DD-RSH-CAM predicts that Mn on Ge's site in alpha-quartz GeO2 (space group P3121) has a nearest-neighbour Mn–O distance, charge state +3 of 1.82 Å, a distance of the Mn atom from the lattice site, charge +3 of 0.16 Å, a nearest-neighbour Mn–O distance, charge state +1 of 1.65 Å, a distance of the Mn atom from the lattice site, charge +1 of 0.04 Å, a nearest-neighbour Mn–O distance, charge state 0 of 1.73 Å and a distance of the Mn atom from the lattice site, charge 0 of 0.09 Å.
r2SCAN meta-GGA predicts that a manganese interstitial defect in hexagonal lanthanum(III) oxide has a nearest-neighbour Mn–O distance, charge state +5 of 1.93 Å, a nearest-neighbour Mn–O distance, charge state +4 of 1.79 Å, a nearest-neighbour Mn–O distance, charge state +3 of 1.93 Å, a nearest-neighbour Mn–O distance, charge state +2 of 2.00 Å, a nearest-neighbour Mn–O distance, charge state +1 of 1.95 Å and a nearest-neighbour Mn–O distance, charge state -1 of 1.82 Å.
DD-RSH-CAM predicts that tellurium-site manganese in α-tellurium(IV) oxide has a nearest-neighbour Mn–O distance, charge state +3 of 1.84 Å, a distance of the Mn atom from the lattice site, charge +3 of 0.69 Å, a nearest-neighbour Mn–O distance, charge state +2 of 1.80 Å, a distance of the Mn atom from the lattice site, charge +2 of 0.32 Å, a nearest-neighbour Mn–O distance, charge state +1 of 1.74 Å and a distance of the Mn atom from the lattice site, charge +1 of 0.31 Å.
HSE06 hybrid DFT gives Mn on Zr's site in HfZrO4 (space group P-1) (an ordered alloy) (remark: this charge state isn't settled) a nearest-neighbour Mn–O distance, charge state -1 of 1.87 Å, a distance of the Mn atom from the lattice site, charge -1 of 0.26 Å, a nearest-neighbour Mn–O distance, charge state -2 of 2.08 Å and a distance of the Mn atom from the lattice site, charge -2 of 0.07 Å.